[sX-LDA] orthorhombic PbSeS in Pmn21, orthorhombic: mean atomic volume = 28.6 Å3/atom
[PET-MAD-S 1.6 (machine-learned potential)] trigonal Pb5SnS5Se in P3m1, trigonal: mean atomic volume = 26.9 Å3/atom
[DFT (LDA)] cubic Li2TlSb in Fm-3m, cubic: mean atomic volume = 20.0 Å3/atom
[DFT-r2SCAN] Sc6InN7 in R-3: mean atomic volume = 11.6 Å3/atom
[r2SCAN+rVV10] monoclinic TlCdFBr2 in P21/m, monoclinic: mean atomic volume = 26.8 Å3/atom
[DFT-r2SCAN] HfMn4Zn in F-43m: mean atomic volume = 12.7 Å3/atom
[rMS-RPBEl] monoclinic YAgO2 in P2/m, monoclinic: mean atomic volume = 16.0 Å3/atom
[DFT-r2SCAN] rhombohedral InGaAl2P4 in R3m, rhombohedral: mean atomic volume = 21.7 Å3/atom
[GAM] tetragonal AlHf4N4 in I4/m, tetragonal: mean atomic volume = 12.5 Å3/atom
[DFT-HSE06] TaMoAu in Cmmm: mean atomic volume = 16.7 Å3/atom
[DFT (LDA)] orthorhombic TaW5 in Cmmm, orthorhombic, at 6 GPa: mean atomic volume = 15.4 Å3/atom
[DFT-HSE06] trigonal HfFe5S6 in P-31m, trigonal (remark: not the ground state): mean atomic volume = 14.4 Å3/atom